Calculated properties

Task: estimate the B3LYP-D4/C-PCM with 12 explicit outer waters result for aqueous [Mn(C6H4N3)(H2O)5]⁺ (octahedral, sextet, ligand bound by 1 ring N; ligand, in any protonation state: benzotriazole).
Answer: mean manganese–ring nitrogen bond length 2.237 Å, mean bond length ⟨Mn–Ow⟩ 2.244 Å, number of hydrogen bonds donated to outer-sphere water molecules 8 and number of H-bonds accepted by the solute from the outer waters 7